Simulation summary

the gas-phase dissociation dmae⁺ (rearranged) → (CH3)2NCH2CHO + H⁺ (parent molecule: 2-dimethylaminoethoxyl radical) was studied in ωB97M-V//ωB97X-D3(BJ) (remark: not checked against measurements), where its dissociation energy at 0 K equals 9.38 eV.